Simulation summary

## trigonal Zr6CN5 in #164, S replacing N (S_N) (site 2 of 3), doped with 5% sulfur
PBEsol results
D(E) averaged from about 0.4 eV below to about 0.4 eV above E_F: 0.307 states/eV per atom